At the rMS-RPBEl level, C10H6B2F4N4 (space group C2/m) (at 4 GPa) (remark: doubtful) shows a hole effective mass (harmonic mean over directions) of 4.133 mₑ.
At the r²SCAN+D3(BJ)+SOC level, cubic PtN₂ (space group Pa3̄) (+1.6% biaxial strain in the (001) plane) shows a hole effective mass (harmonic mean over directions) of 0.281 mₑ, a strain energy of 12.06 meV/atom and an average in-plane normal stress (+ tensile, − compressive) of 12.51 GPa.
At the r²SCAN+SOC level, monoclinic La₂SiO₅ (space group C2/c) (+3% biaxial strain in the (001) plane) (remark: doubtful) shows a hole effective mass (harmonic mean over directions) of 2.423 mₑ.
According to rev-vdW-DF2, rhombohedral Sc₄Se₃Te₃ (space group R3̄m) (+0.75% biaxial strain in the (0001) plane) (remark: doubtful: the gap is so narrow that the bands may be inverted) has a hole effective mass (harmonic mean over directions) of 0.284 mₑ.
According to PBEsol, tetragonal PbZrO₃ (space group P4mm) (on the lattice of PbSnO3) has a hole effective mass (harmonic mean over directions) of 0.525 mₑ.
In the lab, Pb0.50Sn0.50Te (alloy, NaCl type, Fm-3m) shows a hole mass of 0.385 m_e (4.5e+20 carriers per cm³, 77 K, susceptibility mass, p-type, Drude fit, infrared reflectivity). At the rev-vdW-DF2 level, PbSnTe2 (space group P-1) shows a hole effective mass (harmonic mean over directions) of 0.137 mₑ.
At the r²SCAN+D3(BJ) level, tetragonal CClN (space group I4mm) (at 1.5 GPa) shows a hole effective mass (harmonic mean over directions) of 1.335 mₑ, an elastic tensor component C11 of 14.12 GPa, an elastic tensor component C12 of 19.49 GPa, an elastic tensor component C13 of 4.55 GPa and an elastic tensor component C33 of 85.20 GPa.
According to PBEsol, LaLuAl2O6 (space group P-3m1) has a hole effective mass (harmonic mean over directions) of 1.916 mₑ and a 50th-percentile optical transition energy of 9.598 eV.